First-principles data

DFT-r2SCAN gives Zr2SnB (P63/mmc) a volume per atom of 19.4 Å³ per atom.

DFT-r2SCAN predicts that Sr$_2$LiGe$_6$ (Amm2) has a volume per atom of 22.4 Å³ per atom.

DFT-r2SCAN gives Rh$_2$LaB$_2$C (I4/mmm) a volume per atom of 13.0 Å³ per atom.

DFT-HSE06 predicts that PbAs$_2$O$_6$ (P$\bar{3}$1m) has a volume per atom of 12.7 Å³ per atom.